AgCu2SnF8 (space group C2/m) / DFT-r2SCAN / calculated full band gap of the gapped spin channel: 1.49 eV
KAmNb6Cl18 (space group R3, No. 146) / r2SCAN+rVV10 / calculated full band gap of the gapped spin channel: 1.14 eV